First-principles data

a-InZnO (In:Zn = 5:1), O atom (bonded to 4 In; 3.11 Å from the defect) at interstitial H (charge -1; as a hydroxyl; nearest metals In at 2.5 Å, In at 2.5 Å, In at 2.6 Å, In at 2.9 Å and In at 2.9 Å)
functional: HSE06 on r2SCAN geometries
remark: such values missed their lab check; a learned potential made the glass; the structure isn't a minimum in HSE06; it may ionize in a larger cell; metals trap two of the electrons, and in HSE06 such forms are almost never as stable as charge +1; includes a lasting rearrangement of the glass
oxygen-17 quadrupolar coupling C_Q: 2.63 MHz

amorphous indium gallium zinc oxide with an atomic ratio of In:Ga:Zn = 3:1:1, O atom (bonded to 2 In and 1 Ga; 3.18 Å from the defect) at interstitial H (charge -1; as a hydroxyl; nearest metals Ga at 2.6 Å, Ga at 2.7 Å, In at 2.7 Å, In at 2.8 Å and In at 3.2 Å)
functional: LAK on r2SCAN geometries
remark: such values missed their lab check; a learned potential made the glass; metals trap two of the electrons, and in HSE06 such forms are almost never as stable as charge +1
oxygen-17 quadrupolar coupling C_Q: 5.04 MHz

a-InZnO (In:Zn = 1:3), O atom (bonded to 2 In and 2 Zn; 3.06 Å from the defect) at interstitial H (charge -1; as H on metal; nearest metals Zn at 1.6 Å, Zn at 1.7 Å, Zn at 2.7 Å, In at 2.9 Å and Zn at 3.2 Å)
functional: HSE06 on r2SCAN geometries
remark: such values missed their lab check; a learned potential made the glass; usually not the lowest form at this charge; includes a lasting rearrangement of the glass
oxygen-17 quadrupolar coupling C_Q: 1.40 MHz

amorphous indium gallium zinc oxide with an atomic ratio of In:Ga:Zn = 2:1:2, O atom (bonded to 2 In, 1 Ga and 1 Zn; to 1 In, 1 Ga and 1 Zn without the defect; 2.75 Å from the defect) at interstitial H (charge -1; as H on metal; nearest metals In at 1.8 Å, In at 2.0 Å, Zn at 2.4 Å, Zn at 2.7 Å and In at 3.2 Å)
functional: LAK on r2SCAN geometries
remark: such values missed their lab check; a learned potential made the glass; usually not the lowest form at this charge
oxygen-17 quadrupolar coupling C_Q: 1.87 MHz

amorphous indium gallium zinc oxide with an atomic ratio of In:Ga:Zn = 1:4:1, O atom (bonded to 2 Ga and 2 Zn; 3.64 Å from the defect) at an O vacancy (charge +2; the missing O was bonded to 1 In and 3 Ga; nearest metals Ga at 2.1 Å, Ga at 2.2 Å, Ga at 2.3 Å, In at 2.5 Å and Ga at 3.1 Å)
functional: HSE06 on r2SCAN geometries
remark: such values missed their lab check; a learned potential made the glass; includes a lasting rearrangement of the glass
oxygen-17 quadrupolar coupling C_Q: -2.49 MHz

amorphous In-Ga oxide (In:Ga = 1:2), O atom (bonded to 1 In and 2 Ga; 2.43 Å from the defect) at interstitial H (charge +1; as a hydroxyl; nearest metals Ga at 2.3 Å, Ga at 2.4 Å, In at 2.5 Å, Ga at 3.0 Å and In at 3.0 Å)
functional: LAK on r2SCAN geometries
remark: such values missed their lab check; a learned potential made the glass; the sign means little, as η is near 1
oxygen-17 quadrupolar coupling C_Q: -3.00 MHz

InGaZnO₄ in the amorphous phase, O atom (bonded to 2 In and 1 Ga; 3.48 Å from the defect) at an O vacancy with one H 3.4 Å away (charge -1; as H on metal; the missing O was bonded to 3 In and 1 Ga; the metals nearest to the vacant site are Ga at 1.5 Å, Zn at 1.9 Å, Ga at 2.2 Å, Zn at 3.2 Å and Ga at 3.3 Å)
functional: r2SCAN meta-GGA
remark: such values missed their lab check; a learned potential made the glass; metals trap two of the electrons, and in HSE06 such forms are almost never as stable as charge +1
oxygen-17 quadrupolar coupling C_Q: 5.41 MHz
asymmetry η_Q of the quadrupole coupling tensor: 0.51

In₂O₃ in the amorphous phase, O atom (bonded to 4 In; 3.76 Å from the defect) at interstitial H (charge -1; as a hydroxyl; nearest metals In at 2.6 Å, In at 2.7 Å, In at 2.7 Å, In at 2.8 Å and In at 2.9 Å)
functional: HSE06 on r2SCAN geometries
remark: such values missed their lab check; a learned potential made the glass; it may ionize in a larger cell; metals trap two of the electrons, and in HSE06 such forms are almost never as stable as charge +1; includes a lasting rearrangement of the glass
oxygen-17 quadrupolar coupling C_Q: 2.92 MHz

Ga₂O₃ in the amorphous phase, O atom (bonded to 3 Ga at 1.84 to 2.13 Å) (the lower in coupling of 2 such), sample 7, generated by quenching, no defect introduced
functional: r2SCAN with semicore states
remark: such values missed their lab check; a learned potential made the glass; the sign means little, as η is near 1
oxygen-17 quadrupolar coupling C_Q: -5.15 MHz

amorphous indium gallium zinc oxide with an atomic ratio of In:Ga:Zn = 1:3:2, O atom (bonded to 3 Ga; 2.55 Å from the defect) at an O vacancy with one H 2.6 Å away (charge -1; as H on metal; the missing O was bonded to 1 Ga and 3 Zn; the metals nearest to the vacant site are Ga at 1.5 Å, Zn at 1.7 Å, Zn at 1.8 Å, Zn at 3.0 Å and Ga at 3.3 Å)
functional: HSE06 on r2SCAN geometries
remark: such values missed their lab check; a learned potential made the glass; metals trap two of the electrons, and in HSE06 such forms are almost never as stable as charge +1
oxygen-17 quadrupolar coupling C_Q: 4.25 MHz

a-InGaO (In:Ga = 2:1), O atom (bonded to 4 In at 2.17 to 2.26 Å), sample 7, generated by quenching, no defect introduced
functional: r2SCAN with semicore states
remark: such values missed their lab check; a learned potential made the glass
oxygen-17 quadrupolar coupling C_Q: -2.93 MHz

a-InZnO (In:Zn = 1:5), O atom (bonded to 4 Zn at 1.95 to 2.07 Å), sample 6, generated by quenching, no defect introduced
functional: r2SCAN with semicore states
remark: such values missed their lab check; a learned potential made the glass
oxygen-17 quadrupolar coupling C_Q: -4.25 MHz

amorphous indium gallium zinc oxide with an atomic ratio of In:Ga:Zn = 1:2:1, O atom (bonded to 1 In, 2 Ga and 1 Zn at 1.88 to 2.21 Å), sample 6, generated by quenching, no defect introduced
functional: LAK on r2SCAN geometries
remark: such values missed their lab check; a learned potential made the glass; the sign means little, as η is near 1
oxygen-17 quadrupolar coupling C_Q: -2.29 MHz

a-InZnO (In:Zn = 2:1), O atom (bonded to 3 In and 1 Zn; 2.79 Å from the defect) at an O vacancy (charge +2; the missing O was bonded to 4 In; nearest metals In at 2.1 Å, In at 2.3 Å, In at 2.5 Å, In at 2.6 Å and In at 3.3 Å)
functional: r2SCAN meta-GGA
remark: such values missed their lab check; a learned potential made the glass
oxygen-17 quadrupolar coupling C_Q: 2.95 MHz
asymmetry η_Q of the quadrupole coupling tensor: 0.14

amorphous indium gallium zinc oxide with an atomic ratio of In:Ga:Zn = 1:1:2, O atom (neighbours Zn at 2.03 Å (which has 4 O), In at 2.11 Å (6 O), Ga at 2.15 Å (5 O), In at 2.31 Å (4 O), Zn at 2.45 Å (5 O); 3.26 Å from the defect) at an O vacancy holding one H (charge -1; as H on metal; the missing O was bonded to 1 In, 1 Ga and 2 Zn; nearest metals In at 2.0 Å, Zn at 2.0 Å, Zn at 2.1 Å, Ga at 2.2 Å and Zn at 3.4 Å)
functional: HSE06 on r2SCAN geometries
remark: such values missed their lab check; a learned potential made the glass; metals trap two of the electrons, and in HSE06 such forms are almost never as stable as charge +1
oxygen-17 quadrupolar coupling C_Q: 3.01 MHz
asymmetry η_Q of the quadrupole coupling tensor: 0.36

a-InZnO (In:Zn = 1:2), O atom (bonded to 1 In and 3 Zn; 2.99 Å from the defect) at an O vacancy holding two H (charge 0; as two H on metals; the missing O was bonded to 2 In and 1 Zn; nearest metals Zn at 1.8 Å, In at 1.9 Å, In at 2.4 Å, In at 3.1 Å and Zn at 3.6 Å)
functional: HSE06 on r2SCAN geometries
remark: such values missed their lab check; a learned potential made the glass
oxygen-17 quadrupolar coupling C_Q: 3.01 MHz

a-InGaO (In:Ga = 1:1), O atom (bonded to 3 In and 1 Ga; 3.17 Å from the defect) at interstitial H (charge -1; as H on metal; nearest metals In at 1.8 Å, In at 2.1 Å, Ga at 2.7 Å, In at 3.2 Å and Ga at 3.4 Å)
functional: r2SCAN meta-GGA
remark: such values missed their lab check; a learned potential made the glass; usually not the lowest form at this charge; includes a lasting rearrangement of the glass
oxygen-17 quadrupolar coupling C_Q: 2.42 MHz
asymmetry η_Q of the quadrupole coupling tensor: 0.66

a-GaZnO (Ga:Zn = 1:2), O atom (bonded to 4 Zn at 1.96 to 2.00 Å), sample 4, generated by quenching, no defect introduced
functional: r2SCAN with semicore states
remark: such values missed their lab check; a learned potential made the glass
oxygen-17 quadrupolar coupling C_Q: 2.20 MHz

amorphous Ga-Zn oxide (Ga:Zn = 1:5), O atom (bonded to 4 Zn; 3.61 Å from the defect) at an O vacancy holding one H (charge -1; as H on metal; the missing O was bonded to 2 Ga and 1 Zn; nearest metals Ga at 1.4 Å, Ga at 1.6 Å, Zn at 1.7 Å, Zn at 3.2 Å and Zn at 3.3 Å)
functional: r2SCAN meta-GGA
remark: such values missed their lab check; a learned potential made the glass; it may ionize in a larger cell; metals trap two of the electrons, and in HSE06 such forms are almost never as stable as charge +1
oxygen-17 quadrupolar coupling C_Q: 4.54 MHz
asymmetry η_Q of the quadrupole coupling tensor: 0.21

amorphous indium gallium zinc oxide with an atomic ratio of In:Ga:Zn = 2:3:1, O atom (bonded to 4 In; 2.59 Å from the defect) at an O vacancy holding one H (charge +1; as H on metal; the missing O was bonded to 3 In and 1 Ga; nearest metals In at 2.3 Å, In at 2.4 Å, Ga at 2.4 Å, In at 2.5 Å and Ga at 2.8 Å)
functional: r2SCAN meta-GGA
remark: such values missed their lab check; a learned potential made the glass; the sign means little, as η is near 1
oxygen-17 quadrupolar coupling C_Q: -2.58 MHz
asymmetry η_Q of the quadrupole coupling tensor: 0.92

a-GaZnO (Ga:Zn = 1:1), O atom (bonded to 2 Ga and 2 Zn; 2.14 Å from the defect) at interstitial H (charge +1; as a hydroxyl; nearest metals Zn at 2.4 Å, Zn at 2.4 Å, Zn at 2.4 Å, Zn at 2.7 Å and Ga at 2.7 Å)
functional: r2SCAN meta-GGA
remark: such values missed their lab check; a learned potential made the glass
oxygen-17 quadrupolar coupling C_Q: -3.58 MHz
asymmetry η_Q of the quadrupole coupling tensor: 0.81

amorphous indium gallium zinc oxide with an atomic ratio of In:Ga:Zn = 10:1:1, O atom (bonded to 3 In and 1 Ga; 3.59 Å from the defect) at interstitial H (charge -1; as a hydroxyl; nearest metals In at 2.7 Å, In at 2.8 Å, In at 2.8 Å, In at 3.0 Å and In at 3.0 Å)
functional: r2SCAN meta-GGA
remark: such values missed their lab check; a learned potential made the glass; metals trap two of the electrons, and in HSE06 such forms are almost never as stable as charge +1; includes a lasting rearrangement of the glass
oxygen-17 quadrupolar coupling C_Q: -1.52 MHz
asymmetry η_Q of the quadrupole coupling tensor: 0.81

amorphous In-Ga-Zn oxide (In:Ga:Zn = 4:1:1), O atom (bonded to 3 In and 1 Zn at 2.10 to 2.23 Å), defect-free, quenched sample 5
functional: r2SCAN with semicore states
remark: such values missed their lab check; a learned potential made the glass
oxygen-17 quadrupolar coupling C_Q: -2.70 MHz

amorphous In-Ga-Zn oxide (In:Ga:Zn = 5:1:6), O atom (bonded to 1 In and 3 Zn at 1.95 to 2.14 Å), defect-free, quenched sample 5
functional: LAK on r2SCAN geometries
remark: such values missed their lab check; a learned potential made the glass
oxygen-17 quadrupolar coupling C_Q: -1.73 MHz

amorphous indium gallium zinc oxide with an atomic ratio of In:Ga:Zn = 3:2:1, O atom (bonded to 1 In and 2 Ga; 2.86 Å from the defect) at an O vacancy (charge +2; the missing O was bonded to 2 In, 1 Ga and 1 Zn; nearest metals In at 2.5 Å, Zn at 2.5 Å, In at 2.6 Å, Ga at 3.1 Å and Ga at 3.1 Å)
functional: r2SCAN meta-GGA
remark: such values missed their lab check; a learned potential made the glass; the sign means little, as η is near 1
oxygen-17 quadrupolar coupling C_Q: 4.67 MHz
asymmetry η_Q of the quadrupole coupling tensor: 0.90

a-InGaO (In:Ga = 1:5), O atom (bonded to 1 In and 2 Ga at 1.82 to 2.13 Å), sample 3, generated by quenching, no defect introduced
functional: r2SCAN with semicore states
remark: such values missed their lab check; a learned potential made the glass
oxygen-17 quadrupolar coupling C_Q: 5.41 MHz

amorphous indium gallium zinc oxide with an atomic ratio of In:Ga:Zn = 1:1:4, O atom (bonded to 2 In and 2 Zn; 2.76 Å from the defect) (the lower in coupling of 2 such) at an O vacancy holding two H (charge 0; as two H on metals; the missing O was bonded to 2 In and 2 Zn; nearest metals In at 2.0 Å, Zn at 2.1 Å, Zn at 2.2 Å, In at 2.9 Å and Ga at 3.1 Å)
functional: HSE06 on r2SCAN geometries
remark: such values missed their lab check; a learned potential made the glass
oxygen-17 quadrupolar coupling C_Q: 2.01 MHz

a-InZnO (In:Zn = 1:1), O atom (bonded to 2 In and 2 Zn; 2.66 Å from the defect) at interstitial H (charge +1; as a hydroxyl; nearest metals Zn at 2.5 Å, Zn at 2.5 Å, In at 2.7 Å, In at 3.0 Å and In at 3.0 Å)
functional: LAK on r2SCAN geometries
remark: such values missed their lab check; a learned potential made the glass
oxygen-17 quadrupolar coupling C_Q: -2.33 MHz

amorphous In-Ga-Zn oxide (In:Ga:Zn = 2:1:3), O atom (bonded to 1 In and 3 Zn; 2.74 Å from the defect) at two interstitial H from a split H2 (charge 0; as one H on metal and a hydroxyl; the metals nearest to either H are Zn at 1.7 Å, Zn at 1.8 Å, Zn at 2.2 Å, In at 2.6 Å and In at 2.8 Å)
functional: HSE06 on r2SCAN geometries
remark: such values missed their lab check; a learned potential made the glass
oxygen-17 quadrupolar coupling C_Q: -2.20 MHz